{"compound": "As₄In₅P", "space_group": "Imm2, No. 44", "method": "r2SCAN", "remark": "doubtful: the gap is so narrow that the bands may be inverted", "electron effective mass [m_0]": 0.02}
{"compound": "GeMg₈O₁₆Si₃", "space_group": "Pm, No. 6", "method": "r2SCAN", "electron effective mass [m_0]": 0.46}
{"compound": "Ga₂GeTe", "space_group": "I4̄2d, No. 122", "method": "GLLB-SC", "electron effective mass [m_0]": 0.03}
{"compound": "Na3Ba3SbBi2", "space_group": "P-62m", "method": "PBEsol", "electron effective mass [m_0]": 0.13}
{"compound": "Li₂MgSe₄Si", "space_group": "I4̄2m, No. 121", "method": "r2SCAN", "electron effective mass [m_0]": 0.27}
{"compound": "Hf₅SSe₈Te", "space_group": "Cm, No. 8", "method": "r²SCAN+D3(BJ)", "remark": "doubtful", "electron effective mass [m_0]": 0.50}
{"compound": "AlInS₂Se", "space_group": "Cmc2₁, No. 36", "method": "rev-vdW-DF2", "electron effective mass [m_0]": 0.21}
{"compound": "MoSSe₃W", "space_group": "P2/m, No. 10", "method": "optB88-vdW", "remark": "doubtful", "electron effective mass [m_0]": 0.62}
{"compound": "CrF₆La", "space_group": "Fm3̄m, No. 225", "method": "r2SCAN", "remark": "doubtful", "electron effective mass [m_0]": 1.98}
{"compound": "AuCaScTe₃", "space_group": "P2₁/m, No. 11", "method": "HISS", "electron effective mass [m_0]": 0.40}
{"compound": "S₂Sb₂Te", "space_group": "R3̄m, No. 166", "method": "rev-vdW-DF2", "electron effective mass [m_0]": 0.14}
{"compound": "AsIn₄K₄P₃", "space_group": "P1, No. 1", "method": "BEEF-vdW", "electron effective mass [m_0]": 0.21}
{"compound": "BPSi₂", "space_group": "I4̄2d, No. 122", "method": "PBEsol+D3", "remark": "doubtful: the gap is so narrow that the bands may be inverted", "electron effective mass [m_0]": 0.29}
{"compound": "I₈Li₄PbSn", "space_group": "P1̄, No. 2", "method": "PBEsol+D3", "electron effective mass [m_0]": 0.27}
{"compound": "IrKSe₂", "space_group": "R3̄m, No. 166", "method": "N12-SX", "electron effective mass [m_0]": 0.34}
{"compound": "Cu₂MgSe₃SiTe", "space_group": "Cm, No. 8", "method": "r2SCAN", "electron effective mass [m_0]": 0.16}
{"compound": "GaN₅Sc₄", "space_group": "Immm, No. 71", "method": "r2SCAN", "electron effective mass [m_0]": 0.32}
{"compound": "CdCl₆InRb", "space_group": "P312, No. 149", "method": "HISS", "electron effective mass [m_0]": 0.61}
{"compound": "Lu₂O₇Zr₂", "space_group": "C2/m, No. 12", "method": "PBEsol", "electron effective mass [m_0]": 0.49}
{"compound": "GeLi₄S₈SiZn₂", "space_group": "C2, No. 5", "method": "LDA", "remark": "doubtful", "electron effective mass [m_0]": 0.57}
{"compound": "I₄LiSc", "space_group": "C2/m, No. 12", "system": "free-standing 2D crystal, 1 layer", "method": "MS2", "remark": "doubtful", "electron effective mass [m_0]": 0.84}
{"compound": "BaCaOSb₂Sr₂", "space_group": "I4mm, No. 107", "method": "LDA", "electron effective mass [m_0]": 0.17}
{"compound": "Lu₂O₇Si₂", "space_group": "P2₁/c, No. 14", "method": "PBEsol", "electron effective mass [m_0]": 0.44}
{"compound": "Ba₂O₆SnTi", "space_group": "Fm3̄m, No. 225", "method": "TASK", "remark": "doubtful", "electron effective mass [m_0]": 3.37}
{"compound": "Al₃Ga₂InSSe₅", "space_group": "Cm, No. 8", "method": "r²SCAN+D3(BJ)", "remark": "doubtful", "electron effective mass [m_0]": 0.41}
{"compound": "AgHg₂InS₄", "space_group": "I4̄2m, No. 121", "method": "r2SCAN", "remark": "doubtful: the gap is so narrow that the bands may be inverted", "electron effective mass [m_0]": 0.05}
{"compound": "SSb₈Se₅Te₆", "space_group": "Cm, No. 8", "method": "rev-vdW-DF2", "remark": "doubtful: the gap is so narrow that the bands may be inverted", "electron effective mass [m_0]": 0.13}
{"compound": "Hg₄MgSe₆Zn", "space_group": "Cm, No. 8", "method": "HSE06", "electron effective mass [m_0]": 0.07}
{"compound": "BaSn₂Sr₅Te₈", "space_group": "Amm2, No. 38", "method": "r2SCAN", "electron effective mass [m_0]": 0.48}
{"compound": "MoTe₂", "space_group": "P6̄m2, No. 187", "system": "free-standing 2D crystal, 2 layers", "method": "rVV10", "remark": "doubtful", "electron effective mass [m_0]": 0.59}
{"compound": "HfS₆Zr", "space_group": "Pm, No. 6", "method": "HSE06+D3(BJ)", "remark": "doubtful", "electron effective mass [m_0]": 0.71}
{"compound": "BCuSSe", "space_group": "I2₁2₁2₁, No. 24", "method": "SOGGA", "remark": "doubtful", "electron effective mass [m_0]": 0.43}